Calculated properties

Q: What does r2SCAN meta-GGA give for Hf on Al's site next to interstitial N in wurtzite AlN [P63mc] (in its lowest form at each charge) (remark: not checked against measurements)?
A: The relaxation volume (charge -2, Fermi level at the valence band top) is 17.2 Å³, the relaxation volume (charge -2, Fermi level at the conduction band bottom) is 3.7 Å³, the slope of the formation energy with tensile biaxial strain in the (001) plane (charge -2, Fermi level at the valence band top) is -661 meV/%, the slope of the formation energy with tensile strain under uniaxial stress along [100] (charge -2, Fermi level at the valence band top, minimum over orientations) is -258 meV/% and the slope of the formation energy with tensile strain under uniaxial stress along [100] (charge -2, Fermi level at the valence band top, maximum over orientations) is -191 meV/%.